[hybrid DFT (HSE06)] wurtzite AlN (P63mc), Ge on Al's site next to interstitial N, charge -1, spin 1/2, about Cs symmetry, nucleus: N with 3 Al at 1.83 to 1.91 Å and 1 Ge at 2.03 Å, 2.03 Å from the atom with the most spin (remark: this charge is never the stable one): ¹⁴N isotropic hyperfine coupling constant = 41.0 MHz, axial part b of the ¹⁴N hyperfine interaction (A∥ = a_iso + 2b) = 7.22 MHz, ¹⁴N nuclear quadrupole coupling constant = 1.63 MHz, ηQ = 0.65, ∫(ρ↑ − ρ↓) dV over the atom's Voronoi cell = 0.144 electrons, Ns↑ − Ns↓ in the atom's PAW sphere = 0.015 electrons
[DD-PBE0 on HSE06 geometries] h-boron nitride (P63/mmc, no. 194), V_B–Be_B center, at the measured lattice, charge -1, spin 1/2, about C1 symmetry, nucleus: N with 3 B at 1.43 to 1.44 Å, 2.39 Å from the atom with the most spin: ¹⁴N isotropic hyperfine coupling constant = 12.5 MHz, axial part b of the ¹⁴N hyperfine interaction (A∥ = a_iso + 2b) = 2.53 MHz, ¹⁴N nuclear quadrupole coupling constant = -0.28 MHz, ∫(ρ↑ − ρ↓) dV over the atom's Voronoi cell = 0.039 electrons